Within PET-OMat-S (machine-learned potential), CoCuAl2 (Fm-3m) is found to have a lowest optical phonon frequency at Γ (imaginary shown as negative) of 150.9 cm^-1.